Ac4N2O3 in C2/m, No. 12 by DFT-PBEsol → lowest q = 0 optical phonon frequency ν_opt (minus sign if imaginary) 50.35 cm⁻¹
La3YBi4 in Cmmm, No. 65 by DFT-PBEsol → lowest q = 0 optical phonon frequency ν_opt (minus sign if imaginary) 46.55 cm⁻¹
wurtzite MgSe in P63mc, +2.25% uniaxial strain along [1-100], other dimensions held by DFT-r2SCAN → lowest q = 0 optical phonon frequency ν_opt (minus sign if imaginary) 62.05 cm⁻¹
C5N4 in R3c, No. 161 by r²SCAN+D3(BJ) → lowest q = 0 optical phonon frequency ν_opt (minus sign if imaginary) 50.76 cm⁻¹
Co2Ni2GeTi in P4mm by DFT-r2SCAN (remark: doubtful: it relaxed to a cell whose proportions differ from the given one's by over 8%) → lowest q = 0 optical phonon frequency ν_opt (minus sign if imaginary) 123.6 cm⁻¹
ZrAuZn2 in P4/mmm by PET-OMAD-S (machine-learned potential) → lowest q = 0 optical phonon frequency ν_opt (minus sign if imaginary) 87.21 cm⁻¹
MgHg2Zn2Te5 in R3m, No. 160 by DFT-PBEsol → lowest q = 0 optical phonon frequency ν_opt (minus sign if imaginary) 17.34 cm⁻¹, lattice contribution to the thermal conductivity normal to the c axis at room temperature 2.215 W/(m K)
MgZr2Ga in P4/mmm by PET-MAD-S 1.6 (machine-learned potential) → lowest q = 0 optical phonon frequency ν_opt (minus sign if imaginary) 140.2 cm⁻¹
MgSc2O4 in R3m, No. 160 by DFT-r2SCAN → lowest q = 0 optical phonon frequency ν_opt (minus sign if imaginary) 149.0 cm⁻¹, lattice contribution to the thermal conductivity normal to the c axis at room temperature 18.82 W/(m K)
ordered Ga0.5Al0.5N in P-4m2, No. 115, pressurized to 2.5 GPa by DFT-PBEsol → lowest q = 0 optical phonon frequency ν_opt (minus sign if imaginary) 161.2 cm⁻¹, mean phonon thermal conductivity κph at a temperature of 300 K 111.4 W/(m K), lattice contribution to the thermal conductivity normal to the c axis at room temperature 129.5 W/(m K), c-axis component of the lattice thermal conductivity tensor at room temperature 75.28 W/(m K), isotopically pure lattice thermal conductivity κ_pure at room temperature, averaged over x, y and z 119.9 W/(m K)
Ba2SrO3 in Cmcm, No. 63 by DFT-r2SCAN → lowest q = 0 optical phonon frequency ν_opt (minus sign if imaginary) 85.81 cm⁻¹, direction-averaged optical dielectric constant 4.038, direction-averaged n(0) 2.009
ordered MgSe0.25Te0.75 in I-42m, No. 121, biaxially strained by +1.6% in the (001) plane by DFT-PBEsol → lowest q = 0 optical phonon frequency ν_opt (minus sign if imaginary) 57.12 cm⁻¹, direction-averaged optical dielectric constant 5.449, direction-averaged n(0) 2.334, ne − no -0.006